First-principles data

compound & space group & theory & V/N [A^3/atom] \\
\hline
CdZr$_{3}$N & Pm$\bar{3}$m & r2SCAN & 18.2 \\